When wurtzite-structure AlN with 25% of its cation sites occupied by Y (stress-free, one quasi-random Al36Y12N48 cell, single domain) is calculated with r2SCAN+rVV10 (remark: this method missed its lab check), the piezoelectric constant d33 is 12.0 pm/V, the piezoelectric constant d31 is -5.2 pm/V, the piezoelectric constant d15 is -4.9 pm/V and the piezoelectric constant d33,f of a clamped film (along c) is 7.30 pm/V.